Computed values

[VASP (PBEsol)] 10^18 cm⁻³ Be-doped GaSe from growth at 600 °C and anion share 1 (remark: in holes, at the solubility limit): log10 of the doping limit per cm³ = 16.91